compound, space group, theory, remark, volume [Å³ per atom]
TlCuHfS3 (thallium copper hafnium sulfide), No. 63, HSE06 hybrid DFT, -, 22
Co2ZrGe2, Fmmm, DFT (PBEsol), -, 14
CS3Sc4, No. 65, SG4, -, 16
Ca3Ag2Ge4 (calcium silver germanide), No. 12, DFT (PBEsol), -, 21
Y5BiSc2O12, P1, SevenNet-0 (machine-learned potential), -, 15
CoIrAl2O8 (cobalt iridium aluminum oxide), No. 71, r²SCAN+rVV10, -, 9
Ga5P4Sb, No. 8, r2SCAN meta-GGA, -, 22
Mg3TaTi2Os6, Cmmm, PET-MAD-S 1.6 (machine-learned potential), -, 15
Cu6Zn5Al intermetallic, No. 65, PET-MAD-S 1.6 (machine-learned potential), -, 12
Ba2FeNbO6, Fm-3m, CHGNet 0.3.0 (machine-learned potential), not the ground state, 14
AgO2STl5, No. 123, MACE-MPA-0 (machine-learned potential), -, 29
Cd3SnTe4 (cadmium tin telluride), No. 221, MACE-MPA-0 (machine-learned potential), -, 30
CsZnTlF4 (cesium zinc thallium fluoride), No. 42, HSE06 hybrid DFT, -, 19
VNbO4 (vanadium niobium oxide), No. 60, PET-OMat-S (machine-learned potential), -, 11
Sr2Pt8SbP11, P1, DFT (PBEsol), -, 18
O7Sb2Te2, No. 12, r2SCAN meta-GGA, -, 16